| formula | symmetry | system | functional | remark | result |
|---|---|---|---|---|---|
| alpha-aluminium oxide | R3̄c | P on the Al site, charge +1, spin 1/2, about C3 symmetry, nucleus: Al with 6 O at 1.84 to 1.96 Å, 3.17 Å from the atom with the most spin, mean of 3 alike | HSE | this charge is never the stable one | e²qQ/h of ²⁷Al 4.43 MHz; η 0.51; atomic spin population (Voronoi partitioning) 0.002 electrons; p-orbital spin population in the atom's PAW sphere 0.001 electrons |
| wurtzite aluminium nitride | - | Al-on-N antisite, charge 0, spin 1, about C3v symmetry, nucleus: Al with 3 N at 1.90 Å and 1 Al at 2.29 Å, 2.29 Å from the atom with the most spin | HSE | - | e²qQ/h of ²⁷Al -0.16 MHz; atomic spin population (Voronoi partitioning) -0.009 electrons; s-projected spin magnetization within the atom's PAW sphere -0.004 electrons; p-orbital spin population in the atom's PAW sphere -0.009 electrons; d-orbital spin population in the atom's PAW sphere 0.001 electrons |